DFT results

Calculations on an In atom (bonded to 6 O at 2.04 to 2.54 Å) in InGaZnO₄ (amorphous, quench rate = 3 K/ps) (defect-free, quenched sample 8) with r²SCAN (remark: such values missed their lab check, which had only other elements; a learned potential made the glass) yield a QCC C_Q for In-115 of 365 MHz and an EFG tensor asymmetry of 0.32.